First-principles data

According to r2SCAN-D4//ωB97X-D3(BJ), the O₂ + SiH₃ dissociation channel of the isolated SiH₃OO molecule (parent molecule: silylperoxyl radical) (remark: not checked against measurements) has a BDE at 0 K of 1.81 eV. According to ωB97M-V//ωB97X-D3(BJ), the Co(O₂CH) + O₂CH dissociation channel of the isolated Co(O₂CH)₂ molecule (remark: not checked against measurements) has a BDE at 0 K of 4.85 eV.